First-principles data

formula & space group & method & density of states within about 0.2 eV of the Fermi energy [states/eV per atom] \\
\hline
NbTi2Hf2N5 & Cm & LDA & 0.305 \\